With RPBE on r²SCAN geometries, we obtain for Fe incorporated on the Ti sublattice in TiTaN₂ (space group I4₁/amd) (alloy with an ordered atomic arrangement) (remark: not checked against measurements) a defect formation energy of dissolved Fe, chemical potentials fixed by bulk Fe and bulk Ti of 3.19 eV.

With HSE06 on r²SCAN geometries, we obtain for an O atom (bonded to 2 In and 1 Ga; 3.49 Å from the defect) at an O vacancy holding one H (charge +1; as H on metal; the missing O was bonded to 1 In and 2 Ga; nearest metals Ga at 1.9 Å, In at 2.3 Å, Ga at 2.5 Å, Ga at 2.8 Å and Ga at 3.5 Å) in amorphous In-Ga-O with In:Ga = 1:2 (remark: such values missed their lab check; a learned potential made the glass) a ¹⁷O C_Q of 5.03 MHz.

Calculations on an ordered monolayer of the carboxylic acid C12H22O2 (R-COOH → RCOO* + H*, R = undec-10-enyl, H* on a surface anion) on bare (101) surface of anatase TiO₂ (areal density 5.17 nm⁻², 2-molecule supercell) with rev-vdW-DF2 (remark: this kind of calculation missed its lab check; such changes were mostly too negative) yield a work function change upon coating (vacuum level shift, no band bending) of -0.41 eV.

Calculations on the fourth transition state in the aqueous cleavage of the Ge-O bond of GeF3-OSi(OH)3 (a cluster model of a silicate of Ge) by H3PO4 (3 further explicit waters, etchant at 1 mol/L, associative path; at this point: H transfer) with B3LYP-D4/C-PCM yield a Ge–O distance to the leaving group of 1.967 angstrom and a magnitude of the imaginary vibrational frequency of 442 1/cm.

With DFT-r2SCAN, we obtain for vacancy-mediated migration of Sb in HfN (space group Fm3̄m) (on the Hf sublattice, in a pair with one Hf vacancy) a Bader charge on Sb in the most stable configuration of 0.91 e, a magnetic moment of the antimony atom in the minimum-energy configuration of 0 Bohr magnetons, a ΔV_rel (ground state) of 7.1 Å³ and a closest Sb-N contact in the lowest-energy structure of 2.11 angstrom.

Calculations on Mg on Al's site in Al2SbAs (space group P-4m2) (an ordered alloy) with DFT-HSE06 (remark: a lower state may be missing; a further charge may be stable; not checked against measurements) yield a highest stable defect charge state of 0.00 e and a lower end of the stable charge-state range of -1 e.

With HSE06 on r²SCAN geometries, we obtain for Se-doped AlN (P63mc, 6.25% of N sites substituted, 3.0×10²¹ cm⁻³) (periodic charge-neutral doping, pristine r2SCAN lattice constants, SOC not included) (remark: not checked against measurements; the structure may be peculiar to so small a cell) a calculated average position of the spin-minority impurity-derived gap band with respect to the valence band top of 0.26 eV, a calculated E_min − E_V for the minority-spin impurity band in the band gap of -0.24 eV, a calculated top of the spin-down (minority) in-gap impurity band, referenced to the valence band top of 0.61 eV, a minority-spin in-gap impurity band filling of 100 %, a fraction of the minority-spin in-gap impurity band localized on Se of 37 % and a total projected weight on Se's neighbors of the in-gap impurity states in the minority spin channel of 10 %.

With rev-vdW-DF2, we obtain for the reaction Ti(N(CH3)2)2Cl2* → Ti(CH3NCH2)(N(CH3)2)Cl2* + H* on Al-terminated Al3Ti(110) precovered with 5.0 C2H5 per nm² (supercell area of 1.4 nm²) (remark: the barrier may be too high, as the path starts above the reactants' lowest state; the program warned about an electronic state; the layer rearranges into a higher form than its reference, and a lower one may exist) a d(C–H) at the transition state for the bond being cleaved of 2.62 angstrom, an imaginary frequency of the transition state (magnitude, rigid slab) of 384 1/cm and a ZPE correction to the forward barrier of -0.20 eV.

With r²SCAN ΔSCF, we obtain for a defect pair of Li incorporated on the Ga sublattice and interstitial H in beta-Ga₂O₃ (charge -1, on the Ga site with 4 O at 1.84 to 1.87 Å, atom: O with 1 H at 0.97 Å, 2 Ga at 1.99 Å and 1 Li at 2.05 Å, 1.0 Å from the defect) (remark: such values missed their lab check) an oxygen 1s core-electron binding energy minus its value at the same site in the defect-free lattice of 1.22 eV, an O 1s binding energy minus its site-averaged value in the defect-free lattice of 1.00 eV, an O 1s BE shift due to initial-state effects, relative to the same lattice site in the pristine bulk of 0.55 eV and a final-state contribution to the O 1s core-level shift relative to the same site in the perfect crystal of 0.67 eV.

With LAK ΔSCF on r²SCAN geometries, we obtain for an In atom (neighbours O at 2.10, 2.10, 2.12, 2.23 and 2.24 Å; nearest metal Zn at 2.98 Å; 2.97 Å from the defect) at an O vacancy (charge +2; the missing O was bonded to 2 In and 2 Zn; nearest metals Zn at 2.2 Å, Zn at 2.7 Å, In at 2.8 Å, In at 3.0 Å and Zn at 3.1 Å) in amorphous In-Zn-O with In:Zn = 1:2 (remark: not checked against measurements; a learned potential made the glass; without the cell's charged background, about 0.2 eV higher per unit of positive charge) an indium 3d core-level binding energy minus its mean value in the film without defects of 0.14 eV.

Calculations on a Ga atom (with a share of the trapped electrons; neighbours O at 1.93, 1.93 and 1.94 Å; nearest metal Zn at 2.47 Å; 1.46 Å from the defect) at an O vacancy (charge 0; the missing O was bonded to 2 Ga and 1 Zn; nearest metals Zn at 1.3 Å, Ga at 1.5 Å, Ga at 2.9 Å, Ga at 3.2 Å and Ga at 3.3 Å) in In-Ga-Zn oxide (amorphous, 1:4:1 metal atomic ratio) with DFT-r2SCAN (remark: not checked against measurements; a learned potential made the glass; with the core hole its sign may differ) yield an initial-state Ga 1s core-level shift (CLS) from the mean Ga binding energy in the defect-free film of 0.23 eV and an initial-state gallium 1s core-electron binding energy minus that of the same atom without the defect of -0.18 eV.

Calculations on a Zn atom (bonded to 5 O at 1.95 to 2.32 Å) in amorphous In-Zn-O with In:Zn = 2:1 (quenched structure 7, no defects) with LAK on r²SCAN geometries (remark: such values missed their lab check; a learned potential made the glass) yield a ⁶⁷Zn quadrupolar coupling constant C_Q of -10.4 MHz.

With TASK, we obtain for a vacant Si site near the interface of Al₂O₃ on 4H-SiC(0001) (Al₂O₃/4H-SiC(0001) (Si face) interface 1, site in the 4H-SiC 5.9 Å from the interface, 4 C neighbours) (remark: one site in one model; the defect moves or rebonds away from this site; the same calculation in HSE06 missed its lab check) a +2/+1 trap level above the valence band edge of 4H-SiC of 1.08 eV, a +1/0 trap level above the valence band edge of 4H-SiC of 1.82 eV and a 0/-1 trap level above the valence band edge of 4H-SiC of 1.02 eV.

With HSE06 on r²SCAN geometries, we obtain for an O atom (bonded to 1 Ga and 3 Zn; 2.70 Å from the defect) at an O vacancy holding one H (charge +1; as H on metal; the missing O was bonded to 1 Ga and 2 Zn; nearest metals Ga at 1.7 Å, Zn at 1.9 Å, Zn at 2.1 Å, Ga at 3.2 Å and Zn at 3.2 Å) in amorphous Ga-Zn-O with Ga:Zn = 1:5 (remark: such values missed their lab check; a learned potential made the glass) a ¹⁷O C_Q of 3.81 MHz.

With PBEsol ΔSCF on r²SCAN geometries, we obtain for Y on Zr's site next to Y on Zr's site in HfZrO4 (space group Pc) (polar orthorhombic phase, Hf and Zr in alternate (001) planes, charge 0, atom: Y with 8 O at 2.11 to 2.91 Å, part of the defect) (remark: such values missed their lab check, which had only other elements) an Y 3d XPS chemical shift vs. Y on the Hf site (q = -1) of 0.27 eV.

With r²SCAN+rVV10, we obtain for the reaction Si-Si + HCl → Si-Cl + H-Si of one molecule with one Si-Si bond in hydrogenated amorphous silicon (a-Si:H) containing 10% hydrogen (H₁₂Si₁₀₈ supercell) (at one 2.41 Å bond picked as typical, with the attacked Si bonded to 4 Si, and the leaving Si to 4 Si at angles of 90°, 107° and 118° to the bond, at the transition state) (remark: a learned potential made the glass; other bonds change too; the highest of 2 saddles) a QTAIM charge of the attacked Si center of -0.01 e, a QTAIM charge of the leaving Si atom of 0.02 e, a net atomic charge of the molecule's Cl from Bader analysis of -0.57 e and an atoms-in-molecules (AIM) net charge of the transferred hydrogen of -0.07 e.

Calculations on an Al atom (bonded to 4 O at 1.68 to 1.84 Å; 1.7 Å from the defect's centre; 2.4 Å into the amorphous Al2O3 from the interface) at an O dangling bond (backed by two Al) (charge -1; 1.5 Å into the amorphous Al2O3 from the interface) in a stack of monolayer WSe₂ capped with amorphous Al₂O₃ with r²SCAN ΔSCF on HSE06+D3(BJ) geometries (remark: atoms' shifts narrowly missed their lab check; one small model of the interface; the frozen core made Al's shifts 12% off in test molecules) yield a ΔBE (Al 2p, same atom, with defect minus without) of -1.41 eV.

Calculations on the ligand transfer F* + Al(C2H5)3 → C2H5* + AlF(C2H5)2, which hands C2H5 to a top Zr atom (originally bonded to 5 F and 3 O) on m-ZrO₂(1̄11) fluorinated to 18.0 F per nm² (1.33 nm² supercell) with HSE06-D3(BJ)//r²SCAN+rVV10 (remark: r2SCAN+rVV10 missed its lab check on barriers; a higher saddle may lie on the way; a lower path may exist; a more strongly bound state lies off this path; the starting site has a lower form; the surface is metastable, as it has a lower form) yield an effective activation energy E_a,eff (largest uphill climb from any state to a later one, desorption included) of 1.60 eV.

Calculations on a defect pair of Al incorporated on the Sn sublattice and Ta incorporated on the Sn sublattice in rutile SnO₂ (space group P4₂/mnm) (charge +1, spin 1/2, about Cs symmetry, nucleus: Sn with 6 O at 2.07 to 2.08 Å, 4.6 Å from the atom with the most spin) with DFT-HSE06 yield a local spin population from Voronoi analysis of -0.001 electrons.

Calculations on a Si dangling bond (backed by two Si and one Ge, a centre of the Pb family) near the interface of SiO₂ layer on Si₀.₇₅Ge₀.₂₅(001) strained to match silicon in-plane (0.9 Å into the Si0.75Ge0.25 from interface 1, total charge 0, reaction: Si-F + H2O → Si-OH + HF) with r²SCAN + transition-state theory with a kT/h prefactor (remark: one path at one site in one model; the reactants have a lower arrangement; not checked against measurements) yield a log10 of the ZPE-corrected forward rate constant in s⁻¹ at 125 °C of 2.8 and a log10 of the ZPE-corrected forward rate constant in s⁻¹ at 400 °C of 7.2.

With DFT-HSE06, we obtain for a defect pair of Cl incorporated on the C sublattice and interstitial H in 4H-SiC (space group P6₃mc) (C k-site, spin moment 1 μB at q = +1, 0 μB at q = 0, not the ground-state structure at q = 0 but a metastable one) (remark: depends on the cell's size; such barriers missed their lab check, and real ones can be far lower) a classical barrier for electron capture at charge state +1 (configuration-coordinate diagram) of 0.02 eV and a Marcus-theory energy barrier to electron capture, initial charge +1 of 0.00 eV.

Calculations on Cr on Ga's site in CuAu-I ordered InGaAs2 (space group P-4m2) (net spin 3 μB at charge 0 and 4 μB at charge -1) with HISS (remark: such values missed their lab check) yield an E_em^vert (e⁻ capture, initial q = 0) of 0.50 eV and a vertical hole photoionization energy of the defect in charge state 0 of 0.44 eV.

Calculations on an isolated Zn adatom on the bare AlN(101̄0) surface with transition-state theory on HSE06//r²SCAN+rVV10 with r²SCAN+rVV10's prefactor (remark: the same calculation in r2SCAN+rVV10 missed its lab check on barriers) yield a rate constant k_hop(25 °C) per path, easiest direction of 200000 s⁻¹, a rate constant k_hop(100 °C) per path, easiest direction of 6.4e+06 s⁻¹, a rate constant k_hop(250 °C) per path, easiest direction of 3.3e+08 s⁻¹ and a rate constant k_hop(400 °C) per path, easiest direction of 2.9e+09 s⁻¹.

With transition-state theory on r²SCAN+rVV10, we obtain for the reaction Si-H + CH3OH → Si-OCH3 + H2 of one molecule with one Si-H bond in hydrogenated amorphous silicon carbide (SiC:H) with 42% H (modelled as Si40C44H60) (at one 1.5 Å bond picked for a low transition state and for a low product, with the attacked Si bonded to 1 H and 3 C, and the leaving H to 1 Si) (remark: not checked against measurements; the glass is a bond-switching model; may be several orders of magnitude too high; no tunnelling or back reaction) a base-10 logarithm of the unimolecular rate constant in s⁻¹ for reaction of the pre-reactive complex at 25 °C of -12.1 and a log10 of the number of reactions per bond per second at 25 °C when equilibrated with the gas at 1 bar of -17.9.

With DFT-r2SCAN, we obtain for an O vacancy defect in cubic Sc₂O₃ (space group Ia3̄) (total magnetization (μB): 0 for q = 0, 1 for q = -1) (remark: one charge would lose its carrier to a band; such energies were too low in their lab check) a vertical absorption energy for exciting an electron from the defect at charge -1 to the conduction band of 0.58 eV and a vertical emission energy for radiative hole capture at charge state -1 of 3.86 eV.

With G0W0@ωB97X-D3(BJ)//ωB97X-D3(BJ), we obtain for gaseous PdCp(allyl) (name: (allyl)(cyclopentadienyl)palladium) (remark: not checked against measurements) a binding energy of the occupied level numbered 1 from the HOMO, degenerate sets counted once of 7.1 eV, a binding energy of the occupied level numbered 2 from the HOMO, degenerate sets counted once of 8.1 eV, a binding energy of the occupied level numbered 3 from the HOMO, degenerate sets counted once of 9.0 eV, a binding energy of the occupied level numbered 4 from the HOMO, degenerate sets counted once of 9.3 eV, a binding energy of the occupied level numbered 5 from the HOMO, degenerate sets counted once of 9.8 eV and a binding energy of the occupied level numbered 6 from the HOMO, degenerate sets counted once of 10.3 eV.

Calculations on WH(O)₂Cl + SiH₄ → WH₂(O)₂ + SiH₃Cl (gas-phase ligand exchange) with ωB97X-D3(BJ) yield an entropy of reaction at 298 K and 1 bar of 6.9 J/(mol K) and a change in zero-point energy on reaction of 1.6 kJ mol⁻¹.

Calculations on the gas-phase dissociative ionization e⁻ + ScCl3(NCMe) → ScCl2(NCMe) + Cl⁺ + 2 e⁻ (NCMe: acetonitrile) with CCSD(T)//ωB97X-D3(BJ) (remark: not checked against measurements) yield a reaction threshold energy from thermochemistry at 0 K of 18.06 eV.

Calculations on an ordered monolayer of the thiol C6H6S (R-SH → RS* + H*, R = phenyl, H* on a surface anion) on bare α-Al2O3(1-102) (2.74 molecules per nm², 2 per cell) with optB88-vdW on rev-vdW-DF2 geometries (remark: not checked against measurements) yield a per-molecule reaction energy ΔE_r (from the uncoated surface and gaseous reactant, ΔE_r < 0 favorable) of -2.02 eV.

With r²SCAN+rVV10, we obtain for the band of the antisymmetric N-C stretch of CH3 bonded to N (mixed with the rock of CH3 bonded to N; the 3rd highest in wavenumber of 3 such; 2 modes per cell) at the reacting site after the step Ti(NMe2)4 → Ti(NMe2)3* + NMe2* on bare Ru(0001) (1.0 nm² cell) (remark: such values missed their lab check in r2SCAN+rVV10; the product may have lower forms) a harmonic vibrational frequency (intensity-weighted average) of 1037 1/cm.

Calculations on the transition state of the gas-phase protolysis TaHCp2(OH)2 + H2O → TaCp2(OH)3 + H2 (along the singlet reaction coordinate) with ωB97X-D3(BJ) yield a hydrogen–hydrogen separation in the developing bond of 0.97 angstrom and a H-H Mayer bond order (forming bond) of 0.47.

With DFT-r2SCAN, we obtain for an O atom (bonded to 3 In and 1 Zn; 2.44 Å from the defect) at an O vacancy (charge +2; the missing O was bonded to 3 In and 1 Zn; nearest metals In at 2.0 Å, Zn at 2.2 Å, In at 2.2 Å, In at 2.9 Å and Zn at 3.1 Å) in In-Ga-Zn oxide (amorphous, 10:1:1 metal atomic ratio) (remark: not checked against measurements; a learned potential made the glass; includes a lasting rearrangement of the glass; without the cell's charged background, about 0.2 eV higher per unit of positive charge; with the core hole its sign may differ) an initial-state O 1s core-level shift (CLS) from the mean O binding energy in the defect-free film of 0.43 eV and an initial-state oxygen 1s core-electron binding energy minus that of the same atom without the defect of 0.08 eV.